Computed values

| Crystal | Space group | System | Method | Mean nearest-neighbour (NN) spacing [Å] | avg. NN distance at the Pb site (9 neighbors) [Å] |
|---|---|---|---|---|---|
| La$_2$PbSc$_2$Si | I4mm, #107 | keeping the La$_2$Sc$_2$GeSi lattice | PBEsol | 2.930 | 3.125 |